crystal	case	functional	r(Cu–C) of the scissile bond [Å]	bond order (Mayer) of the Cu–C bond broken on going from reactants to products	r(Al–C) of the scissile bond [Å]	bond order (Mayer) of the Al–C bond broken on going from reactants to products	copper–carbon distance for the bond that the reaction forms [Å]	Mayer bond order of the Cu–C bond formed in the reaction
transition state of the gas-phase ligand exchange Cu(P(CH3)3)Cp + Al(CH3)3 → Cu(P(CH3)3)(CH3) + Al(CH3)2Cp	singlet PES, step 1/2	ωB97X-D3(BJ)	2.13	1.09	1.99	0.99	3.10	0.00